Computed values

At the a mean-field microkinetic model on rev-vdW-DF2 (worse than guessing on published processes) level, RhSi deposition by thermal ALD on (011)-oriented, silicon-terminated RhSi (isostructural with MnP, b < a < c) exposed to RhH(PF3)4 and then Si2H6 in each cycle (doses: 10 Pa for 2 s then 100 Pa for 10 s, with 5 s purges) (remark: this model missed its lab check; growth from the precursor alone may be false; no growth of RhSi; that may be false, as this functional puts deposition too far uphill) shows a net Rh GPC at 100 °C of 0.00 atoms/nm² and a net Si GPC at 100 °C of 0.00 atoms/nm².